Simulation summary

Crystal	Space group	System	Functional	Unrelaxed formation energy [eV]
Ge3 Li2 Pr2	Cmcm	neutral vacancy on the Li sublattice, μ_Li at the Li-rich limit	r2SCAN	1.45